Simulation summary

Q: What does r2SCAN give for a V_Zn center in zinc-blende ZnTe (total magnetic moment 0 μB for q = 0 and 1 μB for q = -1) (remark: the spin is unsure; one charge would lose its carrier to a band; from an extrapolated curve; such values missed their lab check)?
A: The relaxation energy in charge state 0, from the equilibrium geometry of charge state -1 is 0.59 eV.

Q: What does r2SCAN+rVV10//rev-vdW-DF2 give for the cleavage of CH3OH* into CH2OH* and H* on the (111) face of iridium predosed with 2.5 Me-amd per square nanometre (1.61 nm² cell, Me-amd: N,N'-dimethylacetamidinate) (remark: the same calculation in rev-vdW-DF2 missed its lab check on clean surfaces' barriers)?
A: The activation energy from the adsorbed reactant is 0.72 eV, the Ea of the reverse step, with the products adsorbed apart as the reference is 0.98 eV and the transition-state energy relative to the gas-phase reactant is -0.04 eV.

Task: estimate the DD-r2SCAN result for a Si_B center in c-boron nitride (total magnetic moment 1 μB for q = 0 and 0 μB for q = -1) (remark: one charge is never the lowest (negative U); from an extrapolated curve; such values missed their lab check).
Answer: relaxation energy in charge state -1, from the equilibrium geometry of charge state 0 3.02 eV and Huang–Rhys S of the final charge state -1 after a vertical transition at the geometry of charge state 0 33

Q: What does HSE06 give for the (Ti_Al + Hf_Al) complex in 2H-aluminium nitride (charge 0, spin 1, about C1 symmetry, nucleus: Hf with 4 N at 2.02 to 2.09 Å, part of the defect, 2.91 Å from the atom with the most spin) (remark: hardly checked against measurements for such a metal; the isotropic part lacks core polarization)?
A: The ¹⁷⁷Hf HFC principal value Aii (lowest in magnitude) is 9.44 MHz, the ¹⁷⁷Hf principal hyperfine coupling constant (middle by magnitude) is 13.4 MHz and the ¹⁷⁷Hf principal hyperfine coupling constant (largest in magnitude) is 44.4 MHz.

Q: What does DD-r2SCAN give for the (V_O + C_Al) complex in sapphire (aluminum(III) oxide) (total magnetic moment 0 μB for q = +3 and 1 μB for q = +2, metastable configuration at q = +2) (remark: it has rearranged away from the named sites; one charge is never the lowest (negative U); an unsure charge correction)?
A: The (3+/2+) level relative to the valence band maximum is 5.10 eV and the (3+/2+) level's depth below the conduction band minimum is 5.05 eV.

Task: estimate the transition-state theory on HSE06-D3(BJ)//r2SCAN+rVV10 with a ωB97M-V cluster correction result for the etch step (*O)SiF3 + HCl(g) + NH3(g) → *OH + NH3(g) + SiClF3(g) (HCl breaking the last Si-O back bond, with NH3 as the proton's relay; once the site has reacted with 2 HF) on SiO2(101) surface in the α-cristobalite phase with a silanol number of 4.9 OH/nm² (single silanols) (in-plane cell area of 1.63 nm²) (remark: r2SCAN+rVV10 missed its lab check on barriers; a higher saddle may lie on the way; a proton is already shared or passed in the adsorbed state; the products lie above the transition state; the saddle covers only a later part of the step).
Answer: log₁₀[k(25 °C)/s⁻¹] for reaction from the adsorbed complex -12.5, log₁₀[k(250 °C)/s⁻¹] for reaction from the adsorbed complex -1.9 and log₁₀[k(600 °C)/s⁻¹] for reaction from the adsorbed complex 3.9

Q: What does rev-vdW-DF2 give for CH3CH2OH* on Cl-precovered Ru(0001), 5.9 Cl nm⁻² (A = 1.02 nm²)?
A: The net adsorbate charge (Bader partitioning of the electron density) is 0.07 e, the ΔWF on adsorption is -0.64 eV and the highest harmonic wavenumber of the adsorbate is 3439 cm^-1.

Q: What does rev-vdW-DF2 give for an ordered monolayer of the amine C12H27N (R-NH2 → RNH2*, R = dodecyl) on bare tetragonal SrTiO3(001), TiO2-ended (remark: not checked against measurements; a small difference, which magnifies errors)?
A: The grafting energy per additional molecule between grafting densities of 3.30 and 4.95 nm⁻² (negative = favourable) is -1.7 eV.

Task: estimate the r2SCAN result for a Zn atom (neighbours O at 1.90, 1.96, 2.03 and 2.06 Å; nearest metal Ga at 2.75 Å; 2.36 Å from the defect) at interstitial H (charge +1; as a hydroxyl; nearest metals Zn at 2.4 Å, Zn at 2.4 Å, Zn at 2.6 Å, Ga at 2.8 Å and Zn at 2.8 Å) in a-InGaZnO (In:Ga:Zn = 1:3:6) (remark: such values missed their lab check; a learned potential made the glass; includes a lasting rearrangement of the glass; the sign means little, as η is near 1).
Answer: QCC C_Q for Zn-67 23.4 MHz and EFG asymmetry parameter η 0.93

Q: What does r2SCAN+rVV10 give for a 4-layer GaSe slab stacked AbbA BaaB AccA CaaC from bottom to top (stacking sequence read from the bottom up, capital letters denote anions) (remark: not checked against measurements)?
A: The interlayer binding energy Eb per interface is 15.03 meV Å⁻², the dipole potential step (upper vacuum relative to lower vacuum) is -18.0 mV and the OOP 2D polarization (positive when pointing up) is -0.159 pC/m.

Task: estimate the PBE0-D3(BJ) on r2SCAN+rVV10 geometries result for one CO2 molecule in glassy GeS2 (one amorphous cell, at the diffusion path's bottleneck, nearest atom 2.53 Å from its center in the gas-free matrix, minimum penetrant–matrix distance O–S 2.82 Å) (remark: not checked against measurements; a learned potential made the glass).
Answer: Ea for permeation (highest transition state on the easiest route through the glass vs. the free gas) 0.25 eV and energy barrier for diffusion along the easiest path through the glass (highest point minus lowest-energy site) 0.65 eV

Task: estimate the optB88-vdW//rev-vdW-DF2 result for CH3CH2CCHCCHCH* dissociation to CH3CHCCHCCHCH* + H* on the CoSi2(110) surface exposing both Co and Si (remark: the same calculation in rev-vdW-DF2 missed its lab check).
Answer: activation energy from the adsorbed reactant 0.55 eV

Q: What does DD-r2SCAN give for a Co_Mg center in rock-salt magnesium monoxide (total magnetic moment 2 μB for q = +1 and 3 μB for q = 0, metastable configuration at q = +1) (remark: a lower electronic state was found; such values missed their lab check)?
A: The vertical emission energy for radiative electron capture at charge state +1 is 5.01 eV, the vertical electron photoionization energy of the defect in charge state 0 is 8.06 eV, the vertical PL energy, valence band hole captured by the defect at q = 0 is 0.57 eV and the vertical absorption energy for exciting a valence band electron to the defect at charge +1 is 3.61 eV.

Task: estimate the r2SCAN ΔSCF on r2SCAN+rVV10 geometries result for an Al atom (bonded to 3 C, and to F of the surface) of intact adsorbed AlMe3 on β-Si3N4(0001):F,NH (6.0 and 6.0 nm⁻²) (adsorbate coverage of 0.67 per nm²) (remark: not checked against measurements; at best metastable, as a reacted form is lower).
Answer: Al 2p3/2 binding energy shift relative to Al bonded to 3 C in gas-phase trimethylaluminum -1.42 eV, initial-state term of the Al 2p3/2 BE shift, ref. Al bonded to 3 C in gaseous AlMe3 -0.49 eV and final-state (screening) contribution to the Al 2p3/2 core-level shift relative to Al bonded to 3 C in gaseous AlMe3 -0.93 eV

Task: estimate the r2SCAN on PBEsol geometries result for randomly distributed substitutional Zn on W sites in wolfram (W) [Im-3m] (concentration of 3.0 per 100 host sites).
Answer: electronic density of states at the Fermi energy, N(EF) 0.41 states/(eV atom)

Q: What does HSE06 give for a Co_Hf center in hafnium zirconate (HfZrO4) [Pc] (polar orthorhombic phase, Hf and Zr in alternate (001) planes, charge -2, spin 3/2, about C1 symmetry, nucleus: O with 2 Zr at 2.08 to 2.20 Å, 1 Hf at 2.16 Å and 1 Co at 2.28 Å, 2.28 Å from the atom with the most spin)?
A: The oxygen-17 hyperfine interaction tensor eigenvalue closest to zero is -5.78 MHz, the oxygen-17 hyperfine interaction tensor eigenvalue with the middle absolute value is -5.92 MHz, the ¹⁷O A-tensor eigenvalue of largest magnitude is -12.3 MHz and the core-polarization contribution to the ¹⁷O isotropic hyperfine coupling constant is 1.06 MHz.

Q: What does optB88-vdW//rev-vdW-DF2 give for Si2Cl6 adsorbed on Co/Si-terminated CoSi(100) precovered with 2.6 Me-amd per nm² (1.56 nm² cell, Me-amd: N,N'-dimethylacetamidinate) (remark: the same calculation in rev-vdW-DF2 missed its lab check on clean surfaces)?
A: The energy of adsorption (negative = exothermic) is -1.50 eV.

Task: estimate the HISS result for V_Ga close to the coherent Al0.5Ga0.5N/GaN(0001) heterointerface, Al0.5Ga0.5N strained to GaN (depth 1.6 Å in GaN, interface 2 = N-polar (000-1) GaN meeting Al0.5Ga0.5N, 4 N nearest neighbours) (remark: one site in one model; the same calculation in HSE06 missed its lab check).
Answer: (0/-1) charge transition level above the VBM of GaN 1.73 eV, (-1/-2) charge transition level above the VBM of GaN 2.20 eV and (-2/-3) charge transition level above the VBM of GaN 2.69 eV

Task: estimate the LAK on r2SCAN geometries result for a Zn atom (bonded to 4 O; to 5 O without the defect; 2.40 Å from the defect) at an O vacancy holding one H (charge -1; as H on metal; the missing O was bonded to 1 In, 1 Ga and 1 Zn; nearest metals Ga at 1.7 Å, In at 2.2 Å, Zn at 2.4 Å, Zn at 3.1 Å and Zn at 3.2 Å) in a-InGaZnO (In:Ga:Zn = 1:1:2) (remark: such values missed their lab check; a learned potential made the glass; it may ionize in a larger cell; metals trap two of the electrons, and in HSE06 such forms are almost never as stable as charge +1).
Answer: QCC C_Q for Zn-67 35.5 MHz

Q: What does rev-vdW-DF2 give for the band of the Hf-N stretch of NH bonded to Ga and Hf (mixed with the Ga-N stretch of NH bonded to Ga and Hf; one mode per cell) at the reacting site after the step N-H* + HfCl4 → N-HfCl3* + HCl on GaN(10-10), with one NH2 on each top Ga and one H on each top N (1.0 nm² cell) (remark: the product may have lower forms)?
A: The average length of the bonds undergoing the stretching vibration is 1.957 Å.

Q: What does r2SCAN give for bulk Ge (Fd-3m) containing O_Ge defects at a site fraction of 0.781% (3.4×10²⁰ cm⁻³) (periodic array of neutral dopants, at the undoped r2SCAN lattice, site symmetry mm2, no spin-orbit coupling, conduction band edge taken at L) (remark: not checked against measurements; another form is close in energy, and other methods may prefer it; its carriers are neither clearly free nor bound)?
A: The energy separation of the Γ valley from the lowest conduction band minimum in the undoped crystal is -0.061 eV, the Gamma-valley energy shift with respect to the CB edge due to doping is 0.004 eV, the energy of the Δ valley (0.81 of the way from Γ to X) above the conduction band minimum in the undoped host is 0.345 eV and the shift in CB valley position relative to EC after doping, at 0.81 of the distance from the zone center to X is 0.027 eV.

Q: What does DD-PBE0 on HSE06 geometries give for the (Ta_Zr + La_Zr) complex in monoclinic zirconium(IV) oxide (charge +1, spin 1/2, about C1 symmetry, nucleus: O with 1 O at 2.09 Å, 1 Ta at 2.12 Å and 3 Zr at 2.22 to 2.71 Å, with the most spin) (remark: a lower, rearranged state exists)?
A: The isotropic hyperfine interaction with the oxygen-17 nucleus is -62.7 MHz, the ¹⁷O dipolar hyperfine coupling T (A∥ = a_iso + 2T) is -89.6 MHz, the oxygen-17 quadrupole coupling constant (QCC) is -8.20 MHz and the N↑ − N↓ in the atom's Voronoi cell is 0.552 electrons.

Q: What does a mean-field microkinetic model on optB88-vdW//rev-vdW-DF2 (worse than guessing on published processes) give for thermal ALD of ZrAl3 on Al-terminated D023-ZrAl3(110) from Zr(N(CH3)2)3Cp, then AlCl3, then H2 (doses: 10 Pa for 2 s then 100 Pa for 10 s then 100 Pa for 10 s, with 5 s purges) (remark: this model missed its lab check; the model has no sink for the precursor's carbon, so any that stays limits growth; etching, with solid C favoured; that may be false, as this functional puts deposition too far uphill; the amount may depend on the film's assumed reach)?
A: The net Al loading per cycle at T = 400 °C is -11 atoms/nm² and the net Zr loading per cycle at T = 400 °C is -3.8 atoms/nm².

Task: estimate the r2SCAN on HSE06 geometries result for the (V_In + W_In) complex in indium gallium zinc oxide (InGaZnO4) [P2/m] (Ga and Zn ordered in rows, charge -1, spin 1/2, on the In site with 6 O at a mean 2.19 Å and the In site with 6 O at a mean 2.19 Å, about C1 symmetry, nucleus: Ga with 5 O at 1.87 to 2.17 Å, 3.57 Å from the atom with the most spin) (remark: sensitive to the k-mesh; the isotropic part lacks core polarization; in a test radical the isotropic part was over 25% off the all-electron value).
Answer: isotropic hf interaction constant a of ⁶⁹Ga 72.0 MHz and anisotropic part (A∥ − a_iso)/2 of the ⁶⁹Ga hyperfine interaction 2.64 MHz

Task: estimate the rev-vdW-DF2 result for the AbA BcB CbC polytype of 3-layer MoSe2 (stacking sequence read from the bottom up, capital letters denote anions) (remark: not checked against measurements; sensitive to the choice of valence shells).
Answer: interlayer binding energy Eb per interface 22.78 meV Å⁻²

Q: What does r2SCAN give for a freestanding 1.12 nm (110) film of trimolybdenum silicide (Mo3Si) [Pm-3n] (13 atomic layers, symmetric Si termination)?
A: The relaxed interlayer distance between layers 1 and 2 from the top is 0.554 Å, the relaxed interlayer distance between layers 2 and 3 from the top is 0.957 Å and the relaxed interlayer distance between layers 3 and 4 from the top is 0.849 Å.

Task: estimate the DD-PBE0 on HSE06 geometries result for the (H_i + Ga_Sn) complex in tetragonal rutile tin(IV) oxide (charge +1, spin 1/2, about C1 symmetry, nucleus: Sn with 6 O at 2.03 to 2.22 Å, 4.9 Å from the atom with the most spin) (remark: the isotropic part lacks core polarization).
Answer: a_iso(¹¹⁹Sn) 12.6 MHz and A_dip(¹¹⁹Sn) (A∥ = A_iso + 2A_dip) -0.66 MHz

Q: What does ωB97M-V/SMD//B3LYP-D4 give for the aqueous etching reaction in which HF acts with HCl to split the Si–N bond of Si(NHSiH3)2(NH2)-NH2 (a model cluster for Si3N4) (associative route in 1 M pre-associated etchant with 3 extra explicit solvent waters) (remark: this method missed its lab check)?
A: The ΔG of the reactant complex vs. separated reactants (25 °C) is -27.6 kJ mol⁻¹, the Gibbs free energy of the first transition state (Si-F bond formation) relative to the separated reactants at 25 °C is -18.4 kJ mol⁻¹, the Gibbs free energy of the intermediate (adduct) relative to the separated reactants at 25 °C is -116.2 kJ mol⁻¹, the Gibbs energy of the Si–N cleavage transition state (TS2) at 25 °C measured from the reactants at infinite separation is -62.6 kJ mol⁻¹ and the ΔGPC relative to isolated reactants (T = 25 °C) is -155.3 kJ mol⁻¹.

Q: What does r2SCAN give for an added helium atom in amorphous Ru50Ta50 (in one cell, at the most stable site, with nearby atoms Ta 1.89, Ta 2.22, Ru 2.37 Å away) (remark: a learned potential made the glass)?
A: The He net atomic charge (Bader partitioning) is -0.13 e, the partial atomic volume Ω_He (rough estimate) is 6.8 Å3 and the max. displacement u_max of the host atoms (reached by Ta) is 0.44 Å.

Task: estimate the ωB97M-V/C-PCM//B3LYP-D4 result for the aqueous cleavage of the Si-O bond of Si(CH3)(OH)2-OSi(OH)3 (a cluster model of a low-k organosilicate) by HF2⁻ with NH4⁺ (3 further explicit waters, etchant at 1 mol/L, its parts already together, associative path) (remark: this method missed its lab check).
Answer: maximum Gibbs energy rise from the reactants or any minimum to a later transition state at 25 °C 61.0 kJ mol⁻¹ and log10 of the per-bond transition state theory rate in s⁻¹ at 25 °C with 1 M preformed etchant complex 2.1

Task: estimate the HSE06 result for the (V_O + S_O) complex in zincite (zinc monoxide) (in the most stable geometry along its diffusion pathway) (remark: a rival form or path lies close; not checked against measurements).
Answer: defect relaxation volume in charge state +2 at EF = E_VBM 25.9 Å3 and relaxation volume at charge +2, Fermi level at the bottom of the conduction band 31.1 Å3

Task: estimate the r2SCAN on r2SCAN+rVV10 geometries result for a C atom (bonded to 3 H and N; one of 4 alike) of intact adsorbed SiH2(NMe2)2 on hydroxylated monoclinic HfO2(-111) surface (2.3 terminal OH/nm², 2.3 bridging OH/nm²) (adsorbate coverage of 0.76 per nm²) (remark: a bond of the surface opens).
Answer: C Bader charge (ground state) 0.39 e, net Bader charge of the core-ionized carbon atom, core-hole charge included -0.75 e, change in adsorbate Bader electron population from the ground state to the core-hole state (overestimates electron transfer) 0.13 and spread of the C 1s initial-state shifts across like atoms (highest minus lowest) 0.20 eV